Relaxed structures from a DFT study of Ge at the coincidence interface of Rh(111) with β-Si3N4(0001)

They can include metastable forms and reference structures, such as a clean host or a free molecule. Learned potentials proposed many of the starting structures, and made any amorphous part.

A periodic cell (GeN96Rh124Si72), relaxed in r2SCAN with the first 67 atoms held:
293
Lattice="13.4368 0 0 -6.7184 11.6366 0 0 0 22.7301" pbc="T T T"
Rh 10.272 2.327 1.402
Rh 6.217 4.758 1.366
Rh -0.51 6.887 1.366
Rh 3.595 9.337 1.402
Rh -5.709 11.634 1.366
Rh -0.433 11.614 1.402
Rh -0.466 2.345 1.535
Rh 4.921 2.306 1.535
Rh 8.904 4.659 1.485
Rh 2.261 6.991 1.535
Rh -1.768 9.264 1.485
Rh 6.298 9.356 1.485
Rh 11.728 0.051 1.618
Rh 7.529 2.377 1.618
Rh 0.896 9.215 1.618
Rh 3.647 0.031 1.661
Rh 8.957 0.002 1.681
Rh 2.267 2.318 1.717
Rh -1.8 4.586 1.661
Rh 0.871 4.637 1.717
Rh 3.578 4.687 1.717
Rh -3.114 6.835 1.651
Rh 4.869 7.025 1.661
Rh 7.474 7.039 1.651
Rh -4.362 9.404 1.651
N 11.208 1.064 20.898
N 2.041 1.397 20.892
N 6.912 1.42 20.898
N 4.489 4.951 20.892
N 0.186 5.294 20.892
N 8.804 5.269 20.897
N -2.246 8.872 20.897
N 6.876 9.138 20.897
N 2.033 9.158 20.898
Si 5.164 1.6 20.961
Si -1.199 2.488 20.961
Si 9.484 3.67 20.998
Si -1.53 5.523 21.014
Si 5.545 6.323 21.014
Si 2.751 7.554 20.961
Si 5.152 9.348 20.998
Si -1.201 10.26 20.998
Si -4.018 11.432 21.014
N -2.229 3.908 21.07
N 4.496 7.736 21.07
N -2.269 11.634 21.07
N 2.239 3.881 22.198
N 8.957 0.002 22.286
Si 10.708 0.246 22.33
Si 7.87 1.396 22.33
Si 1.521 2.25 22.301
N -0.155 2.424 22.279
N 4.697 2.535 22.279
Si 4.01 4.075 22.301
Si 1.185 5.318 22.301
N 2.175 6.682 22.279
N -4.48 7.76 22.282
Si 1.574 10 22.33
N 9.006 2.753 22.417
Si 8.342 6.039 22.371
N 6.59 6.101 22.415
N -1.86 6.539 22.415
Si -2.683 8.087 22.371
Si 7.775 9.152 22.371
N 4.597 10.22 22.417
N -0.169 10.305 22.417
N -4.733 10.638 22.415
Rh 6.286 1.527 3.693
Rh 11.616 1.541 3.693
Rh 8.926 6.178 3.749
Rh -3.104 8.511 3.744
Rh 2.255 8.55 3.68
Rh 0.878 1.524 3.757
Rh 3.631 1.546 3.827
Rh 8.951 1.555 3.802
Rh -0.471 3.824 3.815
Rh 10.294 3.849 3.799
Rh 4.95 3.873 3.762
Rh 7.605 3.881 3.807
Rh -1.783 6.185 3.785
Rh 0.887 6.22 3.757
Rh 3.563 6.238 3.824
Rh 6.255 6.196 3.795
Rh -0.452 8.513 3.795
Rh 4.914 8.541 3.797
Rh 7.61 8.565 3.751
Rh 3.594 10.848 3.799
Rh -4.478 10.873 3.789
Rh -1.768 10.864 3.796
Rh 0.885 10.851 3.79
Rh 6.283 10.855 3.812
Rh 2.241 3.865 3.872
Rh 2.215 0.781 5.946
Rh -0.432 5.402 5.92
Rh 8.96 7.747 5.882
Rh 0.909 7.75 5.948
Rh -3.148 10.078 5.93
Rh 2.243 10.075 5.923
Rh 4.951 0.77 5.993
Rh 7.617 0.771 5.967
Rh 10.31 0.753 5.955
Rh 12.97 0.764 5.987
Rh 0.871 3.087 6.01
Rh 3.592 3.069 6.019
Rh 6.276 3.073 5.978
Rh 8.964 3.097 5.995
Rh 11.636 3.054 5.982
Rh 2.252 5.432 6.002
Rh 4.927 5.395 5.953
Rh 7.607 5.415 5.967
Rh 10.296 5.417 5.962
Rh -1.785 7.741 5.953
Rh 3.569 7.758 5.985
Rh 6.28 7.752 5.964
Rh -5.818 10.082 5.981
Rh -0.459 10.076 5.975
Rh 4.937 10.066 5.995
Rh 3.529 0.008 8.088
Rh -1.752 4.641 8.082
Rh 6.274 4.61 8.134
Rh 4.927 6.925 8.097
Rh -3.173 6.992 8.136
Rh -0.427 6.953 8.079
Rh 7.659 6.992 8.135
Rh -4.466 9.249 8.141
Rh -1.816 9.332 8.148
Rh 0.888 9.316 8.102
Rh 3.56 9.271 8.141
Rh -5.857 11.635 8.141
Rh 6.275 0.006 8.186
Rh 2.22 2.309 8.165
Rh 7.649 2.342 8.187
Rh 10.333 2.273 8.164
Rh 0.901 4.643 8.152
Rh 3.593 4.629 8.159
Rh 8.997 4.654 8.181
Rh 6.275 9.257 8.183
Rh 2.223 11.602 8.155
Rh 4.929 11.556 8.221
Rh -0.438 2.307 8.275
Rh 4.924 2.321 8.275
Rh 2.24 6.942 8.26
Ge -0.443 8.44 10.117
Rh -1.816 6.233 10.176
Rh 6.351 6.176 10.184
Rh -4.538 10.785 10.195
Rh 8.999 1.509 10.314
Rh 10.465 3.823 10.3
Rh 2.236 3.87 10.297
Rh 4.819 8.382 10.295
Rh 2.135 8.534 10.339
Rh 3.521 10.767 10.345
Rh -1.926 11.049 10.285
Rh 11.622 1.379 10.376
Rh 6.419 1.565 10.358
Rh 7.689 3.872 10.427
Rh 0.913 1.457 10.514
Rh 3.524 1.714 10.502
Rh -0.304 3.826 10.508
Rh 4.994 3.925 10.536
Rh 3.478 6.076 10.524
Rh 0.813 6.2 10.524
Rh 9 6.209 10.461
Rh 7.592 8.484 10.479
Rh -3.018 8.557 10.473
Rh 0.657 10.698 10.522
Rh 6.254 10.762 10.487
N 2.068 1.387 12.274
Si 9.3 3.741 12.333
N 4.492 5.016 12.278
N 0.129 5.277 12.286
N 8.674 5.338 12.309
Si -1.594 5.581 12.328
Si 5.611 6.361 12.316
N 6.962 9.31 12.277
Si 5.243 9.501 12.333
Si -4.015 11.395 12.317
N 11.241 1.228 12.395
N 6.772 1.419 12.39
Si 5.083 1.631 12.355
Si -1.193 2.601 12.37
N 11.074 3.965 12.386
Si 2.829 7.532 12.369
N 4.602 7.837 12.384
N -2.19 8.847 12.366
N 2.189 9.12 12.382
Si -1.12 10.179 12.356
N -2.239 11.573 12.377
N 8.96 0.034 13.618
N 2.235 3.904 13.587
Si 10.7 0.267 13.683
Si 7.878 1.417 13.679
Si 1.556 2.301 13.677
Si 3.959 4.12 13.683
Si 1.185 5.291 13.677
Si 8.244 6.21 13.726
N -4.485 7.801 13.677
Si -2.743 7.992 13.723
Si 7.938 9.217 13.71
Si 1.585 10.041 13.683
N -0.175 2.53 13.773
N 4.63 2.51 13.775
N 8.873 2.863 13.753
N -2.041 6.394 13.786
N 6.519 6.364 13.787
N 2.247 6.686 13.765
N -0.16 10.196 13.788
N 4.727 10.313 13.761
N -4.49 10.616 13.784
N 4.489 0.023 15.159
N 11.199 1.066 15.174
N 2.009 1.443 15.151
N 6.933 1.447 15.168
Si 5.191 1.636 15.184
Si -1.201 2.48 15.188
Si 9.434 3.713 15.178
N -2.246 3.897 15.153
N 4.48 4.937 15.155
N 0.219 5.334 15.151
N 8.728 5.324 15.17
Si -1.534 5.51 15.192
Si 5.508 6.365 15.197
Si 2.723 7.592 15.187
N 4.472 7.788 15.155
N -2.231 8.815 15.193
N 2.027 9.199 15.171
N 6.939 9.215 15.161
Si 5.191 9.402 15.18
Si -1.19 10.23 15.197
Si -3.98 11.477 15.196
N 8.957 0.019 16.592
Si 10.703 0.211 16.601
Si 7.917 1.436 16.597
Si 1.529 2.287 16.596
N -0.222 2.462 16.624
N 4.711 2.485 16.623
N 8.941 2.869 16.623
N 2.237 3.898 16.58
Si 3.986 4.088 16.597
Si 1.196 5.316 16.594
Si 8.247 6.167 16.614
N 6.493 6.34 16.637
N -2.008 6.359 16.64
N 2.223 6.745 16.62
N -4.481 7.776 16.613
Si -2.732 7.966 16.619
Si 7.917 9.195 16.605
Si 1.533 10.047 16.604
N -0.218 10.218 16.642
N 4.713 10.243 16.629
N -4.493 10.628 16.632
N 11.211 1.038 18.049
N 2 1.421 18.04
N 6.941 1.453 18.045
N 4.496 4.92 18.044
N 0.217 5.332 18.041
N 2.003 9.184 18.047
N 6.935 9.208 18.049
N 4.476 0.01 18.09
Si 5.187 1.62 18.061
Si -1.202 2.472 18.064
Si 9.45 3.699 18.074
N -2.241 3.892 18.088
N 8.721 5.301 18.053
Si -1.535 5.504 18.086
Si 5.521 6.351 18.088
Si 2.73 7.58 18.063
N 4.48 7.769 18.087
N -2.225 8.801 18.062
Si 5.184 9.379 18.074
Si -1.201 10.232 18.083
Si -3.992 11.454 18.087
N 8.957 0.007 19.509
Si 10.706 0.189 19.481
Si 7.924 1.43 19.479
Si 1.523 2.274 19.478
N -0.226 2.458 19.496
N 4.707 2.465 19.496
N 8.961 2.849 19.523
N 2.238 3.886 19.491
Si 3.991 4.071 19.476
Si 1.2 5.311 19.475
Si 8.257 6.151 19.496
N 6.507 6.324 19.535
N -2.009 6.362 19.536
N 2.234 6.734 19.493
N -4.481 7.764 19.517
Si -2.734 7.963 19.496
Si 7.908 9.177 19.491
Si 1.524 10.038 19.483
N -0.224 10.227 19.53
N 4.698 10.218 19.526
N -4.504 10.606 19.532

A periodic cell (GeN96Rh124Si72), relaxed in r2SCAN with the first 67 atoms held:
293
Lattice="13.4368 0 0 -6.7184 11.6366 0 0 0 22.7301" pbc="T T T"
Rh 10.272 2.327 1.402
Rh 6.217 4.758 1.366
Rh -0.51 6.887 1.366
Rh 3.595 9.337 1.402
Rh -5.709 11.634 1.366
Rh -0.433 11.614 1.402
Rh -0.466 2.345 1.535
Rh 4.921 2.306 1.535
Rh 8.904 4.659 1.485
Rh 2.261 6.991 1.535
Rh -1.768 9.264 1.485
Rh 6.298 9.356 1.485
Rh 11.728 0.051 1.618
Rh 7.529 2.377 1.618
Rh 0.896 9.215 1.618
Rh 3.647 0.031 1.661
Rh 8.957 0.002 1.681
Rh 2.267 2.318 1.717
Rh -1.8 4.586 1.661
Rh 0.871 4.637 1.717
Rh 3.578 4.687 1.717
Rh -3.114 6.835 1.651
Rh 4.869 7.025 1.661
Rh 7.474 7.039 1.651
Rh -4.362 9.404 1.651
N 11.208 1.064 20.898
N 2.041 1.397 20.892
N 6.912 1.42 20.898
N 4.489 4.951 20.892
N 0.186 5.294 20.892
N 8.804 5.269 20.897
N -2.246 8.872 20.897
N 6.876 9.138 20.897
N 2.033 9.158 20.898
Si 5.164 1.6 20.961
Si -1.199 2.488 20.961
Si 9.484 3.67 20.998
Si -1.53 5.523 21.014
Si 5.545 6.323 21.014
Si 2.751 7.554 20.961
Si 5.152 9.348 20.998
Si -1.201 10.26 20.998
Si -4.018 11.432 21.014
N -2.229 3.908 21.07
N 4.496 7.736 21.07
N -2.269 11.634 21.07
N 2.239 3.881 22.198
N 8.957 0.002 22.286
Si 10.708 0.246 22.33
Si 7.87 1.396 22.33
Si 1.521 2.25 22.301
N -0.155 2.424 22.279
N 4.697 2.535 22.279
Si 4.01 4.075 22.301
Si 1.185 5.318 22.301
N 2.175 6.682 22.279
N -4.48 7.76 22.282
Si 1.574 10 22.33
N 9.006 2.753 22.417
Si 8.342 6.039 22.371
N 6.59 6.101 22.415
N -1.86 6.539 22.415
Si -2.683 8.087 22.371
Si 7.775 9.152 22.371
N 4.597 10.22 22.417
N -0.169 10.305 22.417
N -4.733 10.638 22.415
Rh 6.285 1.531 3.692
Rh 11.615 1.547 3.689
Rh 8.925 6.181 3.746
Rh -3.103 8.517 3.748
Rh 2.248 8.556 3.689
Rh 0.881 1.53 3.766
Rh 3.629 1.552 3.824
Rh 8.952 1.561 3.797
Rh -0.475 3.834 3.821
Rh 4.949 3.877 3.762
Rh 7.602 3.887 3.806
Rh 10.294 3.855 3.801
Rh -1.783 6.19 3.789
Rh 0.88 6.226 3.761
Rh 3.559 6.245 3.82
Rh 6.253 6.2 3.792
Rh -0.453 8.521 3.804
Rh 4.905 8.547 3.801
Rh 7.607 8.567 3.754
Rh -4.474 10.874 3.792
Rh -1.772 10.868 3.801
Rh 0.883 10.853 3.797
Rh 3.589 10.855 3.802
Rh 6.282 10.862 3.807
Rh 2.239 3.876 3.869
Rh 2.222 0.783 5.946
Rh -0.428 5.431 5.949
Rh -4.479 7.758 5.876
Rh 4.951 0.786 5.988
Rh 7.618 0.786 5.957
Rh 10.306 0.761 5.956
Rh 12.97 0.776 5.984
Rh 0.873 3.093 5.992
Rh 3.588 3.082 6.004
Rh 6.274 3.087 5.982
Rh 8.961 3.11 5.991
Rh 11.639 3.071 5.986
Rh 2.251 5.445 6.003
Rh 4.921 5.408 5.952
Rh 7.604 5.425 5.964
Rh 10.296 5.429 5.963
Rh -1.788 7.75 5.958
Rh 0.897 7.767 5.976
Rh 3.562 7.774 5.984
Rh 6.276 7.765 5.956
Rh -5.822 10.094 5.971
Rh -3.135 10.079 5.962
Rh -0.462 10.083 5.995
Rh 2.218 10.08 5.96
Rh 4.932 10.076 5.989
Rh 0.871 0.01 8.135
Rh 3.549 0.022 8.095
Rh 2.224 2.313 8.145
Rh 6.271 4.628 8.139
Rh -1.757 4.657 8.089
Rh 4.93 6.942 8.093
Rh -3.177 7.009 8.114
Rh -0.429 6.989 8.131
Rh 7.654 7.006 8.12
Rh -4.48 9.263 8.136
Rh 2.236 11.629 8.142
Rh 6.267 0.041 8.16
Rh 10.33 2.294 8.156
Rh 7.646 2.368 8.194
Rh 0.906 4.666 8.155
Rh 3.592 4.655 8.166
Rh 8.993 4.668 8.177
Rh 2.243 6.988 8.208
Rh -1.827 9.326 8.178
Rh 0.83 9.318 8.204
Rh 3.557 9.291 8.156
Rh 6.263 9.263 8.184
Rh 4.947 11.577 8.191
Rh -0.43 2.326 8.272
Rh 4.916 2.348 8.267
Rh -1.844 6.22 10.187
Rh 6.355 6.197 10.178
Rh -4.521 10.801 10.184
Rh 8.993 1.548 10.325
Rh 2.242 3.808 10.275
Rh 10.467 3.816 10.291
Rh 4.778 8.356 10.299
Rh 3.556 10.801 10.336
Rh 0.834 10.892 10.341
Rh -1.857 11.024 10.296
Rh 11.619 1.383 10.36
Rh 6.387 1.635 10.367
Rh -3.149 8.553 10.448
Rh 2.101 8.625 10.368
Rh 0.925 1.469 10.524
Rh 3.56 1.695 10.501
Rh -0.299 3.867 10.477
Rh 7.679 3.918 10.464
Rh 4.941 4.003 10.495
Rh 8.987 6.211 10.452
Rh -0.522 8.518 10.507
Rh 7.593 8.494 10.466
Rh 6.26 10.766 10.452
Rh 3.183 6.122 10.562
Ge 0.715 6.227 10.562
N 2.082 1.365 12.286
Si 9.322 3.683 12.326
N 4.455 5.014 12.278
N 0.147 5.348 12.33
N 8.647 5.269 12.282
Si -1.59 5.546 12.332
Si 5.599 6.332 12.305
N -2.121 8.702 12.269
N 6.979 9.281 12.278
Si 5.268 9.487 12.319
Si -1.11 10.107 12.327
Si -4.018 11.37 12.315
N 11.252 1.202 12.387
N 6.772 1.364 12.391
Si 5.08 1.553 12.371
Si -1.166 2.566 12.351
N 11.095 3.93 12.38
Si 2.876 7.524 12.428
N 4.624 7.825 12.39
N 2.166 9.06 12.409
N -2.236 11.493 12.385
N 8.965 0.003 13.618
N 2.237 3.884 13.601
N -4.47 7.76 13.647
Si 10.707 0.242 13.674
Si 7.881 1.386 13.677
Si 1.564 2.281 13.681
Si 3.965 4.094 13.677
Si 1.199 5.279 13.712
Si 8.239 6.165 13.703
Si -2.727 7.926 13.702
Si 7.95 9.181 13.706
Si 1.59 10.011 13.688
N 4.739 10.291 13.75
N -0.167 2.512 13.768
N 4.633 2.477 13.768
N 8.883 2.828 13.754
N -2.052 6.34 13.794
N 6.519 6.334 13.775
N 2.268 6.663 13.801
N -0.159 10.158 13.762
N -4.473 10.578 13.784
N 4.494 0.002 15.155
N 11.204 1.044 15.166
N 2.012 1.419 15.153
N 6.937 1.422 15.168
Si 5.195 1.617 15.185
Si -1.196 2.456 15.181
Si 9.436 3.687 15.176
N 11.193 3.87 15.157
N 4.49 4.91 15.151
N 0.221 5.316 15.172
N 8.727 5.298 15.159
Si -1.532 5.478 15.204
Si 5.513 6.342 15.19
Si 2.732 7.576 15.21
N 4.481 7.77 15.16
N -2.225 8.788 15.156
N 2.031 9.181 15.182
N 6.949 9.189 15.156
Si 5.2 9.383 15.174
Si -1.185 10.21 15.178
Si -3.974 11.454 15.195
N 8.961 0.005 16.594
Si 10.708 0.195 16.597
Si 7.92 1.42 16.599
Si 1.532 2.271 16.596
N -0.219 2.446 16.62
N 4.715 2.469 16.621
N 8.942 2.854 16.625
N 2.241 3.882 16.585
Si 3.991 4.073 16.595
Si 1.201 5.301 16.61
Si 8.251 6.15 16.604
N -2.006 6.344 16.639
N 6.497 6.325 16.632
N 2.228 6.729 16.638
N -4.476 7.76 16.598
Si -2.728 7.951 16.604
Si 7.922 9.178 16.604
Si 1.535 10.034 16.607
N -0.218 10.2 16.629
N 4.722 10.229 16.623
N -4.487 10.61 16.633
N 11.214 1.029 18.045
N 2.002 1.41 18.041
N 6.943 1.442 18.046
N 4.5 4.91 18.041
N 0.218 5.322 18.049
N 8.724 5.292 18.048
N -2.224 8.791 18.048
N 6.94 9.197 18.047
N 4.478 0.001 18.087
Si 5.189 1.61 18.062
Si -1.2 2.463 18.061
Si 9.451 3.69 18.073
N -2.239 3.884 18.087
Si -1.534 5.495 18.09
Si 5.525 6.341 18.085
Si 2.734 7.572 18.072
N 4.484 7.76 18.089
N 2.004 9.176 18.052
Si 5.189 9.37 18.072
Si -1.2 10.222 18.075
Si -3.99 11.444 18.086
N 8.958 0.003 19.51
Si 10.707 0.185 19.48
Si 7.925 1.426 19.481
Si 1.524 2.269 19.477
N -0.225 2.453 19.494
N 4.709 2.46 19.494
N 8.962 2.846 19.523
N 2.24 3.881 19.491
Si 3.994 4.067 19.476
Si 1.202 5.305 19.481
Si 8.258 6.146 19.492
N 6.509 6.319 19.533
N -2.009 6.36 19.535
N 2.236 6.728 19.499
N -4.479 7.76 19.512
Si -2.733 7.961 19.492
Si 7.91 9.172 19.492
Si 1.523 10.035 19.484
N -0.225 10.221 19.525
N 4.701 10.214 19.523
N -4.502 10.601 19.533

A periodic cell (GeN96Rh124Si72), relaxed in r2SCAN with the first 67 atoms held:
293
Lattice="13.4368 0 0 -6.7184 11.6366 0 0 0 22.7301" pbc="T T T"
Rh 10.272 2.327 1.402
Rh 6.217 4.758 1.366
Rh -0.51 6.887 1.366
Rh 3.595 9.337 1.402
Rh -5.709 11.634 1.366
Rh -0.433 11.614 1.402
Rh -0.466 2.345 1.535
Rh 4.921 2.306 1.535
Rh 8.904 4.659 1.485
Rh 2.261 6.991 1.535
Rh -1.768 9.264 1.485
Rh 6.298 9.356 1.485
Rh 11.728 0.051 1.618
Rh 7.529 2.377 1.618
Rh 0.896 9.215 1.618
Rh 3.647 0.031 1.661
Rh 8.957 0.002 1.681
Rh 2.267 2.318 1.717
Rh -1.8 4.586 1.661
Rh 0.871 4.637 1.717
Rh 3.578 4.687 1.717
Rh -3.114 6.835 1.651
Rh 4.869 7.025 1.661
Rh 7.474 7.039 1.651
Rh -4.362 9.404 1.651
N 11.208 1.064 20.898
N 2.041 1.397 20.892
N 6.912 1.42 20.898
N 4.489 4.951 20.892
N 0.186 5.294 20.892
N 8.804 5.269 20.897
N -2.246 8.872 20.897
N 6.876 9.138 20.897
N 2.033 9.158 20.898
Si 5.164 1.6 20.961
Si -1.199 2.488 20.961
Si 9.484 3.67 20.998
Si -1.53 5.523 21.014
Si 5.545 6.323 21.014
Si 2.751 7.554 20.961
Si 5.152 9.348 20.998
Si -1.201 10.26 20.998
Si -4.018 11.432 21.014
N -2.229 3.908 21.07
N 4.496 7.736 21.07
N -2.269 11.634 21.07
N 2.239 3.881 22.198
N 8.957 0.002 22.286
Si 10.708 0.246 22.33
Si 7.87 1.396 22.33
Si 1.521 2.25 22.301
N -0.155 2.424 22.279
N 4.697 2.535 22.279
Si 4.01 4.075 22.301
Si 1.185 5.318 22.301
N 2.175 6.682 22.279
N -4.48 7.76 22.282
Si 1.574 10 22.33
N 9.006 2.753 22.417
Si 8.342 6.039 22.371
N 6.59 6.101 22.415
N -1.86 6.539 22.415
Si -2.683 8.087 22.371
Si 7.775 9.152 22.371
N 4.597 10.22 22.417
N -0.169 10.305 22.417
N -4.733 10.638 22.415
Rh 6.287 1.534 3.686
Rh 11.612 1.554 3.687
Rh 8.922 6.182 3.748
Rh -3.103 8.507 3.739
Rh 2.247 8.558 3.693
Rh 7.607 8.573 3.748
Rh 0.872 1.535 3.759
Rh 3.625 1.548 3.829
Rh 8.952 1.566 3.796
Rh -0.472 3.841 3.829
Rh 4.941 3.876 3.77
Rh 7.597 3.887 3.807
Rh 10.293 3.86 3.804
Rh -1.782 6.191 3.791
Rh 0.88 6.227 3.761
Rh 3.556 6.248 3.827
Rh 6.249 6.201 3.792
Rh -0.454 8.523 3.812
Rh 4.906 8.549 3.796
Rh -4.473 10.881 3.797
Rh -1.777 10.868 3.806
Rh 0.88 10.856 3.801
Rh 3.59 10.859 3.801
Rh 6.282 10.867 3.808
Rh 2.237 3.874 3.88
Rh 10.306 0.77 5.949
Rh -0.432 5.438 5.95
Rh 8.954 7.761 5.879
Rh 2.222 0.778 5.978
Rh 4.945 0.78 5.993
Rh 7.619 0.793 5.956
Rh 12.967 0.784 5.971
Rh 0.871 3.103 6.02
Rh 3.586 3.079 6.023
Rh 6.272 3.088 5.989
Rh 8.96 3.116 5.993
Rh 11.638 3.079 5.989
Rh 2.251 5.446 6.015
Rh 4.92 5.408 5.956
Rh 7.602 5.427 5.959
Rh 10.291 5.437 5.964
Rh -1.788 7.755 5.97
Rh 0.901 7.771 5.985
Rh 3.558 7.776 5.988
Rh 6.271 7.764 5.959
Rh -5.828 10.093 5.97
Rh -3.14 10.079 5.975
Rh -0.462 10.084 6
Rh 2.218 10.086 5.958
Rh 4.926 10.075 5.99
Rh 0.839 0.013 8.125
Rh 8.969 0.004 8.135
Ge 3.561 0.055 8.089
Rh 6.279 4.645 8.139
Rh -1.759 4.669 8.097
Rh 4.911 6.948 8.099
Rh -3.179 7.006 8.127
Rh -0.427 6.99 8.139
Rh 7.64 6.998 8.127
Rh -4.497 9.244 8.132
Rh 6.295 0.047 8.164
Rh 2.23 2.328 8.187
Rh 10.332 2.313 8.157
Rh 7.644 2.375 8.193
Rh 3.588 4.646 8.168
Rh 0.89 4.681 8.165
Rh 8.993 4.673 8.179
Rh -1.825 9.332 8.183
Rh 0.832 9.319 8.211
Rh 3.538 9.288 8.16
Rh 6.256 9.273 8.182
Rh 4.917 11.587 8.185
Rh -0.431 2.323 8.27
Rh 4.92 2.34 8.281
Rh 2.226 6.973 8.273
Rh -4.5 10.844 10.147
Rh 6.34 6.214 10.188
Rh -1.83 6.272 10.182
Rh 8.998 1.562 10.326
Rh 10.467 3.847 10.293
Rh 2.233 3.9 10.307
Rh 4.809 8.412 10.298
Rh 3.563 10.816 10.34
Rh 0.865 10.905 10.344
Rh -1.86 11.05 10.267
Rh 11.633 1.409 10.361
Rh 6.399 1.637 10.373
Rh 2.106 8.61 10.368
Rh 6.262 10.791 10.426
Rh 0.919 1.478 10.523
Rh -0.303 3.839 10.507
Rh 7.682 3.925 10.462
Rh 4.978 3.967 10.503
Rh 3.464 6.11 10.518
Rh 0.803 6.222 10.514
Rh 8.989 6.219 10.46
Rh 7.588 8.516 10.459
Rh -3.168 8.58 10.456
Rh -0.529 8.586 10.486
Rh 3.53 1.734 10.553
N 2.085 1.365 12.28
Si 9.312 3.691 12.327
N 4.496 5.001 12.28
N 0.144 5.274 12.278
N 8.635 5.277 12.282
Si -1.58 5.554 12.311
Si 5.602 6.352 12.318
N -2.15 8.718 12.271
N 6.972 9.271 12.29
Si 5.266 9.488 12.327
Si -1.12 10.107 12.315
Si -4.025 11.361 12.301
N 11.241 1.21 12.39
N 6.769 1.355 12.396
Si 5.078 1.554 12.374
Si -1.185 2.578 12.365
N 11.08 3.946 12.38
Si 2.83 7.504 12.372
N 4.599 7.829 12.385
N 2.156 9.065 12.392
N -2.241 11.494 12.362
N 8.961 0.003 13.617
N 2.242 3.88 13.582
Si 10.702 0.245 13.676
Si 7.878 1.386 13.679
Si 1.563 2.279 13.677
Si 3.968 4.092 13.676
Si 1.194 5.269 13.676
Si 8.238 6.169 13.709
N -4.47 7.759 13.656
Si -2.73 7.927 13.701
Si 7.946 9.177 13.71
Si 1.583 10.011 13.678
N -0.169 2.51 13.769
N 4.636 2.477 13.773
N 8.876 2.831 13.754
N -2.032 6.348 13.779
N 6.519 6.349 13.784
N 2.258 6.656 13.771
N -0.167 10.157 13.751
N 4.735 10.295 13.753
N -4.478 10.578 13.776
N 4.493 0.001 15.15
N 2.01 1.418 15.149
N 0.224 5.31 15.149
N 11.2 1.045 15.168
N 6.936 1.42 15.171
Si 5.195 1.615 15.187
Si -1.197 2.456 15.184
Si 9.435 3.687 15.176
N 11.192 3.87 15.153
N 4.488 4.912 15.15
N 8.727 5.299 15.16
Si -1.528 5.478 15.191
Si 5.51 6.346 15.194
Si 2.726 7.571 15.186
N 4.475 7.77 15.154
N -2.227 8.788 15.155
N 2.024 9.177 15.169
N 6.946 9.189 15.161
Si 5.196 9.383 15.175
Si -1.188 10.209 15.172
Si -3.976 11.453 15.188
N 8.96 0.002 16.592
Si 10.706 0.194 16.598
Si 7.92 1.418 16.6
Si 1.532 2.269 16.593
N -0.219 2.444 16.621
N 4.714 2.468 16.622
N 8.942 2.853 16.625
N 2.241 3.88 16.577
Si 3.99 4.072 16.594
Si 1.2 5.299 16.594
Si 8.25 6.15 16.605
N -2.003 6.343 16.63
N 6.496 6.325 16.634
N 2.226 6.729 16.622
N -4.477 7.76 16.601
Si -2.728 7.95 16.602
Si 7.921 9.179 16.605
Si 1.534 10.03 16.599
N -0.22 10.198 16.623
N 4.719 10.228 16.624
N -4.487 10.61 16.63
N 11.213 1.028 18.045
N 2.001 1.41 18.04
N 6.943 1.441 18.046
N 4.499 4.91 18.04
N 0.219 5.322 18.039
N 8.724 5.292 18.049
N -2.223 8.79 18.046
N 2.002 9.173 18.046
N 6.939 9.197 18.048
N 4.478 0 18.085
Si 5.189 1.61 18.063
Si -1.201 2.462 18.061
Si 9.451 3.689 18.073
N -2.24 3.883 18.085
Si -1.532 5.495 18.084
Si 5.524 6.34 18.086
Si 2.732 7.57 18.063
N 4.482 7.759 18.086
Si 5.187 9.368 18.073
Si -1.199 10.221 18.072
Si -3.99 11.443 18.084
N 8.958 0.002 19.509
Si 10.707 0.184 19.48
Si 7.925 1.425 19.481
Si 1.524 2.269 19.476
N -0.226 2.453 19.494
N 4.708 2.46 19.494
N 8.962 2.845 19.524
N 2.239 3.881 19.489
Si 3.992 4.067 19.476
Si 1.201 5.306 19.476
Si 8.258 6.146 19.492
N 6.509 6.319 19.533
N -2.007 6.359 19.532
N 2.235 6.729 19.494
N -4.479 7.76 19.513
Si -2.732 7.961 19.491
Si 7.91 9.172 19.492
Si 1.523 10.033 19.481
N -0.225 10.22 19.523
N 4.7 10.213 19.523
N -4.502 10.601 19.532
